compound; system; functional; lowest-energy spin multiplicity
gaseous Ir(NMe2); name: (dimethylamido)iridium; ωB97M-V//ωB97X-D3(BJ); 3